Calculated properties

We ran r2SCAN-D4//PBE0-D3(BJ) on the gas-phase reaction Zr(tBu)(OMe)3 → ZrH(OMe)3 + Me2C=CH2 (remark: not checked against measurements) and found that its ΔH^‡(298 K), single step is 125.8 kJ/mol. When the gas-phase reaction AlEt3 + NH3 → AlEt2(NH2) + C2H6 is calculated with ωB97M(2)//PBE0-D3(BJ) (remark: not checked against measurements; the barrier from the reactants' complex may be much higher), the HTS − ΣH(separated reactants) at 298 K, one step is 15.9 kJ/mol. We ran PBE0-D3(BJ)//ωB97X-D3(BJ) on the gas-phase reaction of RhCl(CO) with HCl giving the oxidative-addition product RhHCl2(CO) (remark: the same calculation in ωB97M-V missed its lab check on activation energies) and found that its enthalpic barrier at 298 K from infinitely separated reactants along the triplet reaction path is 35.6 kJ/mol. When the gas-phase reaction CoCp(CO)2 + SiH(NH2)3 → CoH(CO)2 + Si(NH2)3(cyclo[CHCHCHCHCH]) (second reactant: a molecular model of a hydride on nitride; surface modeled: silicon nitride) is calculated with ωB97M-V//ωB97X-D3(BJ) (remark: not checked against measurements; the saddle lies below the separated products; another of the model's groups binds in the highest saddle, which may lie too low), the enthalpic barrier at 298 K from infinitely separated reactants along the triplet reaction path is 115.0 kJ/mol. When the gas-phase reaction AlH2(CH2CHCH2) → AlH + CH3CHCH2 is calculated with r2SCAN+rVV10//PBE0-D3(BJ) (remark: the same calculation in ωB97M-V missed its lab check on main-group barriers; the saddle lies below the separated products), the ΔH‡_298 (single step) is 109.6 kJ/mol. When the gas-phase reaction AlEt2Cl → AlHEtCl + C2H4 is calculated with ωB97M-V//PBE0-D3(BJ) (remark: this method missed its lab check), the ΔH^‡(298 K), single step is 139.6 kJ/mol, the activation Gibbs energy ΔG‡ at 298 K and 1 bar for a single step is 144 kJ/mol, the activation Gibbs energy ΔG‡ at 500 K and 1 bar for a single step is 145 kJ/mol and the activation Gibbs energy ΔG‡ at 700 K and 1 bar for a single step is 146 kJ/mol. We ran r2SCAN-D4//ωB97X-D3(BJ) on the gas-phase silylation Ti(N(CH3)2)3Cp + SiH4 → Ti(N(CH3)2)3(SiH3) + CpH (remark: not checked against measurements) and found that its enthalpy of activation at 298 K (singlet pathway, from separated reactants) is 215.1 kJ/mol. When the gas-phase reaction Hf(CH3O)(MeCp)2(CH3) + SiH3OH → Hf(OSiH3)(MeCp)2(CH3) + CH3OH (second reactant: a molecular model of a lone silanol, in its smallest model; surface modeled: silica) is calculated with PW6B95-D3(BJ)//ωB97X-D3(BJ) (remark: not checked against measurements), the enthalpy of activation at 298 K (singlet pathway, from separated reactants) is -9.4 kJ/mol. When the gas-phase reaction RuO3 → RuO + O2 is calculated with ωB97M(2)//PBE0-D3(BJ) (remark: the same calculation in ωB97M-V missed its lab check on main-group barriers; the saddle lies below the separated products; the products need a change of spin), the ΔH‡_298 (single step) is 346.3 kJ/mol. When the gas-phase ligand-exchange reaction SiCl4 + Si2H6 → SiHCl3 + SiH3SiH2Cl is calculated with PW6B95-D3(BJ)//ωB97X-D3(BJ) (remark: not checked against measurements), the enthalpy of activation at 298 K (singlet pathway, from separated reactants) is 167.3 kJ/mol. We ran PW6B95-D3(BJ)//ωB97X-D3(BJ) on the gas-phase reaction MoOF4 + Si(OOH)(OSiH3)3 → Mo(OOSi(OSiH3)3)(OH)F4 (second reactant: a molecular model of a hydroperoxide; surface modeled: silica) (remark: not checked against measurements; another of the model's groups binds in the highest saddle, which may lie too low) and found that its enthalpy of activation at 298 K (singlet pathway, from separated reactants) is 71.8 kJ/mol. We ran CCSD(T)//PBE0-D3(BJ) on the gas-phase reaction Al(CH3CH(CH2)CH3)Cl2 → Al(CH3)Cl2 + CH3CHCH2 (remark: the same calculation in ωB97M-V missed its lab check on main-group barriers) and found that its ΔH‡_298 (single step) is 153.3 kJ/mol. We ran CCSD(T)//PBE0-D3(BJ) on the gas-phase reaction ZrCl4 + H2S → ZrCl3(SH) + HCl (remark: not checked against measurements; the barrier from the reactants' complex may be much higher) and found that its HTS − ΣH(separated reactants) at 298 K, one step is 65.7 kJ/mol. We ran ωB97M(2)//PBE0-D3(BJ) on the gas-phase reaction SnMe3(OEt) → SnHMe3 + MeCHO (remark: not checked against measurements) and found that its ΔH^‡(298 K), single step is 207.2 kJ/mol. We ran CCSD(T)//PBE0-D3(BJ) on the gas-phase reaction TiCp2Me2 + NH3 → TiCp2Me(NH2) + CH4 (remark: not checked against measurements; the barrier from the reactants' complex may be much higher) and found that its HTS − ΣH(separated reactants) at 298 K, one step is 125.2 kJ/mol. When the gas-phase conversion of SiCl(CH3)3 to SiCl(CH3)2(OCH3) via protonolysis by CH3OH with release of CH4 is calculated with PBE0-D3(BJ)//ωB97X-D3(BJ) (remark: the same calculation in ωB97M-V missed its lab check on activation energies), the enthalpy of activation at 298 K (singlet pathway, from separated reactants) is 151.1 kJ/mol. We ran r2SCAN-D4//PBE0-D3(BJ) on the gas-phase reaction SiMe3(OEt) + NH3 → SiMe2(NH2)(OEt) + CH4 (remark: not checked against measurements; the barrier from the reactants' complex may be much higher) and found that its HTS − ΣH(separated reactants) at 298 K, one step is 184.5 kJ/mol. We ran ωB97M-V//PBE0-D3(BJ) on the gas-phase reaction TaF4(NiPr2) → TaHF4 + iPrN=CMe2 (remark: not checked against measurements; the saddle lies below the separated products) and found that its ΔH^‡(298 K), single step is 164.8 kJ/mol, its activation Gibbs energy ΔG‡ at 298 K and 1 bar for a single step is 168 kJ/mol, its activation Gibbs energy ΔG‡ at 500 K and 1 bar for a single step is 169 kJ/mol and its activation Gibbs energy ΔG‡ at 700 K and 1 bar for a single step is 170 kJ/mol. When the gas-phase reaction Al(CH3CH2CH2CH2)(CH3)2 → AlH(CH3)2 + CH3CH2CHCH2 is calculated with RPBE//PBE0-D3(BJ) (remark: the same calculation in ωB97M-V missed its lab check on main-group barriers), the ΔH‡_298 (single step) is 96.1 kJ/mol. When the gas-phase reaction VEt4 + H2O → VEt3(OH) + C2H6 is calculated with CCSD(T)//PBE0-D3(BJ) (remark: not checked against measurements; the barrier from the reactants' complex may be much higher), the HTS − ΣH(separated reactants) at 298 K, one step is 27.6 kJ/mol. When the gas-phase reaction Ti(vinyl)(OMe)3 → TiH(OMe)3 + C2H2 is calculated with CCSD(T)//PBE0-D3(BJ) (remark: not checked against measurements), the ΔH^‡(298 K), single step is 200.6 kJ/mol. We ran ωB97M-V//PBE0-D3(BJ) on the gas-phase reaction Hf(NMe2)4 + H2S → Hf(NMe2)3(SH) + HNMe2 (remark: not checked against measurements; the reactants first form a complex; the barrier from the reactants' complex may be much higher) and found that its HTS − ΣH(separated reactants) at 298 K, one step is -0.1 kJ/mol, its single-step Gibbs energy of the transition state relative to separated reactants at 298 K and 1 bar is 48 kJ/mol, its single-step Gibbs energy of the transition state relative to separated reactants at 500 K and 1 bar is 81 kJ/mol and its single-step Gibbs energy of the transition state relative to separated reactants at 700 K and 1 bar is 113 kJ/mol. We ran PW6B95-D3(BJ)//ωB97X-D3(BJ) on the gas-phase ligand exchange WH2Cp2 + Al(CH3)3 → WH2(CH3)Cp + Al(CH3)2Cp (remark: not checked against measurements; the saddle lies below the separated products; part of the path wasn't followed, so the barrier may be higher) and found that its enthalpy of activation at 298 K (singlet pathway, from separated reactants) is 132.7 kJ/mol. We ran r2SCAN-D4//PBE0-D3(BJ) on the gas-phase reaction Ga(NMe2)3 + NH3 → Ga(NH2)(NMe2)2 + HNMe2 (remark: not checked against measurements; the saddle lies below the separated products; the barrier from the reactants' complex may be much higher) and found that its HTS − ΣH(separated reactants) at 298 K, one step is -12.2 kJ/mol. When the gas-phase reaction NiBr2 + SiH4 → NiHBr + SiH3Br is calculated with r2SCAN-D4//PBE0-D3(BJ) (remark: not checked against measurements; the saddle lies below the separated products; oxidative addition wasn't searched), the HTS − ΣH(separated reactants) at 298 K, one step is 51.5 kJ/mol. We ran PBE0-D3(BJ)//ωB97X-D3(BJ) on the bimolecular gas-phase insertion step SiCl2 + WF6 → W(SiCl2F)F5 (remark: the same calculation in ωB97M-V missed its lab check on activation energies) and found that its enthalpy of activation at 298 K (singlet pathway, from separated reactants) is 39.5 kJ/mol. We ran PW6B95-D3(BJ)//ωB97X-D3(BJ) on the gas-phase reaction HCl + Si(OCH3)(OSiH3)3 → Si(OH)(OSiH3)3 + CH3Cl (second reactant: a molecular model of a methoxy group; surface modeled: silica) (remark: not checked against measurements) and found that its enthalpy of activation at 298 K (singlet pathway, from separated reactants) is 218.1 kJ/mol. When the gas-phase reaction TeH(NiPr2) → Te + HNiPr2 is calculated with r2SCAN-D4//PBE0-D3(BJ) (remark: not checked against measurements; the products need a change of spin), the ΔH^‡(298 K), single step is 119.1 kJ/mol. We ran PW6B95-D3(BJ)//ωB97X-D3(BJ) on the gas-phase abstraction Ru(dmbd)(CO)3 + CH3 → Ru(CH3C(CH2)C(CH2)CH2)(CO)3 + CH4 (dmbd: 2,3-dimethylbutadiene) (remark: the same calculation in ωB97M-V missed its lab check on activation energies) and found that its enthalpy barrier at 298 K with respect to the free reactants on the doublet potential energy surface is 32.1 kJ/mol. We ran ωB97M-V//PBE0-D3(BJ) on the gas-phase reaction SiPh(OMe)3 + NH3 → SiPh(NH2)(OMe)2 + MeOH (remark: not checked against measurements; the barrier from the reactants' complex may be much higher) and found that its HTS − ΣH(separated reactants) at 298 K, one step is 118.8 kJ/mol, its single-step Gibbs energy of the transition state relative to separated reactants at 298 K and 1 bar is 171 kJ/mol, its single-step Gibbs energy of the transition state relative to separated reactants at 500 K and 1 bar is 206 kJ/mol and its single-step Gibbs energy of the transition state relative to separated reactants at 700 K and 1 bar is 239 kJ/mol. When the gas-phase reaction AlH2(EtCp) → AlH + cyclo[C(CH2CH3)CHCH2CHCH] is calculated with r2SCAN+rVV10//PBE0-D3(BJ) (remark: the same calculation in ωB97M-V missed its lab check on main-group barriers; the saddle lies below the separated products; a bond opens before this saddle, over an unknown barrier), the ΔH‡_298 (single step) is 190.7 kJ/mol. When the gas-phase reaction SiH3(OMe) → SiH2 + MeOH is calculated with CCSD(T)//PBE0-D3(BJ) (remark: not checked against measurements), the ΔH^‡(298 K), single step is 320.1 kJ/mol.